First-principles data

| Compound | Functional | Remark | Common logarithm of the unimolecular rate coefficient in the high-pressure limit (s⁻¹), 200 °C | Common logarithm of the unimolecular rate coefficient in the high-pressure limit (s⁻¹), 300 °C | Common logarithm of the unimolecular rate coefficient in the high-pressure limit (s⁻¹), 400 °C |
|---|---|---|---|---|---|
| gas-phase reaction Be(NEtMe)2 → BeH(NEtMe) + MeN=CHMe | transition-state theory on ωB97M-V//PBE0-D3(BJ) | not checked against measurements; the saddle lies below the separated products | -4.5 | -1.4 | 0.8 |
| gas-phase reaction P(NiPr2)3 → P(NHiPr)(NiPr2)2 + propene | transition-state theory on ωB97M(2)//PBE0-D3(BJ) | not checked against measurements | -16.5 | -11.3 | -7.5 |
| the gas-phase reaction Mo(NtBu)2(OiPr)2 → Mo(NtBu)2H(OiPr) + Me2CO | transition-state theory on ωB97M-V//PBE0-D3(BJ) | not checked against measurements | -2.3 | 0.6 | 2.5 |
| gas-phase reaction TiCl3(NHMe) → TiHCl3 + HN=CH2 | transition-state theory on ωB97M(2)//PBE0-D3(BJ) | not checked against measurements; the saddle lies below the separated products | -11.0 | -6.8 | -3.8 |
| the gas-phase reaction Hf(NMe2)3(NEtMe) → HfH(NMe2)3 + MeN=CHMe | transition-state theory on CCSD(T)//PBE0-D3(BJ) | not checked against measurements; the saddle lies below the separated products | -5.5 | -2.2 | 0.1 |
| the gas-phase reaction AlH2(OEt) → AlH3 + MeCHO | transition-state theory on ωB97M(2)//PBE0-D3(BJ) | not checked against measurements; the saddle lies below the separated products | -4.5 | -0.9 | 1.2 |
| gas-phase reaction Si(iBu)(OMe)3 → SiH(OMe)3 + Me2C=CH2 | transition-state theory on CCSD(T)//PBE0-D3(BJ) | not checked against measurements | -22.0 | -15.8 | -11.5 |
| gas-phase reaction AlH3(NEtMe2) → AlH(NEtMe2) + H2 | transition-state theory on r²SCAN-D4//PBE0-D3(BJ) | not checked against measurements | -14.5 | -9.7 | -6.2 |
| the gas-phase reaction W(NMe2)5 → WH(NMe2)4 + MeN=CH2 | transition-state theory on r²SCAN-D4//PBE0-D3(BJ) | not checked against measurements; the saddle lies below the separated products | -0.4 | 2.1 | 3.8 |
| the gas-phase reaction Zr(NMe2)3(StBu) → Zr(NMe2)3(SH) + Me2C=CH2 | transition-state theory on CCSD(T)//ωB97M-V | not checked against measurements | -12.3 | -7.7 | -4.4 |
| gas-phase reaction SbH2(NEt2) → SbH2(NHEt) + C2H4 | transition-state theory on ωB97M(2)//PBE0-D3(BJ) | not checked against measurements | -15.8 | -10.7 | -7.1 |
| gas-phase reaction B(OEt)3 → B(OH)(OEt)2 + C2H4 | transition-state theory on r²SCAN-D4//PBE0-D3(BJ) | not checked against measurements | -14.2 | -9.2 | -5.7 |
| gas-phase reaction BCl2(NHiPr) → BCl2(NH2) + propene | transition-state theory on r²SCAN-D4//PBE0-D3(BJ) | not checked against measurements | -19.5 | -13.7 | -9.5 |
| gas-phase reaction Si(OMe)3(OEt) → SiH(OMe)3 + MeCHO | transition-state theory on r²SCAN-D4//PBE0-D3(BJ) | not checked against measurements | -19.3 | -13.6 | -9.7 |
| gas-phase reaction Mo(NMe2)5 → MoH(NMe2)4 + MeN=CH2 | transition-state theory on ωB97M-V//PBE0-D3(BJ) | not checked against measurements | 0.0 | 2.4 | 4.0 |
| gas-phase reaction BiH2(OH) → BiH + H2O | transition-state theory on CCSD(T)//PBE0-D3(BJ) | not checked against measurements; the products need a change of spin | -3.7 | -0.7 | 1.4 |
| gas-phase reaction ZrCl3(OMe) → ZrHCl3 + HCHO | transition-state theory on ωB97M(2)//PBE0-D3(BJ) | not checked against measurements; the saddle lies below the separated products | -14.5 | -9.5 | -6.0 |
| gas-phase reaction PbEt2 → PbHEt + C2H4 | transition-state theory on ωB97M-V//PBE0-D3(BJ) | not checked against measurements; the saddle lies below the separated products | 1.6 | 3.6 | 5.1 |
| gas-phase reaction SiH3(iBu) → SiH2 + isobutane | transition-state theory on PBE0-D3(BJ) | not checked against measurements | -17.5 | -12.1 | -8.3 |
| gas-phase reaction Ga(OEt)3 → GaH(OEt)2 + MeCHO | transition-state theory on r²SCAN-D4//PBE0-D3(BJ) | not checked against measurements | -1.6 | 1.1 | 3.0 |
| the gas-phase reaction SeH(iBu) → SeH2 + Me2C=CH2 | transition-state theory on CCSD(T)//PBE0-D3(BJ) | not checked against measurements | -15.8 | -10.6 | -6.8 |
| gas-phase reaction SiMe3(NHEt) → SiMe3(NH2) + C2H4 | transition-state theory on ωB97M(2)//PBE0-D3(BJ) | not checked against measurements | -19.0 | -13.4 | -9.4 |
| gas-phase reaction TaCl4(NEt2) → TaHCl4 + EtN=CHMe | transition-state theory on ωB97M(2)//PBE0-D3(BJ) | not checked against measurements; the saddle lies below the separated products | -6.7 | -3.2 | -0.7 |
| gas-phase reaction Se(NMe2)2 → SeH(NMe2) + MeN=CH2 | transition-state theory on PBE0-D3(BJ) | not checked against measurements | -6.7 | -3.1 | -0.5 |
| the gas-phase reaction SnCl3(OEt) → SnHCl3 + MeCHO | transition-state theory on ωB97M-V//PBE0-D3(BJ) | not checked against measurements | -9.8 | -5.7 | -2.8 |
| gas-phase reaction Zr(OMe)3(OtBu) → Zr(OH)(OMe)3 + Me2C=CH2 | transition-state theory on ωB97M(2)//PBE0-D3(BJ) | not checked against measurements | -14.9 | -9.9 | -6.4 |
| gas-phase reaction TiCl3(OtBu) → TiCl3(OH) + Me2C=CH2 | transition-state theory on r²SCAN-D4//PBE0-D3(BJ) | not checked against measurements | -3.5 | -0.5 | 1.7 |
| gas-phase reaction V(OMe)4 → VH(OMe)3 + HCHO | transition-state theory on ωB97M(2)//PBE0-D3(BJ) | not checked against measurements; the saddle lies below the separated products | -11.0 | -6.6 | -3.5 |
| gas-phase reaction CdEt2 → CdHEt + C2H4 | transition-state theory on CCSD(T)//PBE0-D3(BJ) | not checked against measurements | -10.9 | -6.7 | -3.7 |
| the gas-phase reaction AlCl2(NHiPr) → AlCl2(NH2) + propene | transition-state theory on r²SCAN-D4//PBE0-D3(BJ) | not checked against measurements | -20.1 | -14.2 | -10.0 |
| gas-phase reaction SiF3(OiPr) → SiF3(OH) + propene | transition-state theory on r²SCAN-D4//PBE0-D3(BJ) | not checked against measurements | -9.3 | -5.2 | -2.4 |
| gas-phase reaction SnH3(NiPr2) → SnH3(NHiPr) + propene | transition-state theory on ωB97M(2)//PBE0-D3(BJ) | not checked against measurements | -15.4 | -10.3 | -6.8 |